DFT results

h-BN, Si-Si pair (Si_B–Si_B), at the measured lattice, charge +1, spin 1/2, about C1 symmetry, nucleus: B with 3 N at 1.43 to 1.46 Å, 2.63 Å from the atom with the most spin
functional: DFT-HSE06
remark: in a test radical the isotropic part was over 25% off the all-electron value
boron-11 hyperfine tensor eigenvalue closest to zero: -0.43 MHz
¹¹B principal hyperfine component A_2 (intermediate in magnitude): -1.60 MHz
largest-magnitude principal value of the ¹¹B hyperfine tensor: -2.72 MHz
core-polarization contribution to the ¹¹B isotropic hyperfine coupling constant: -0.40 MHz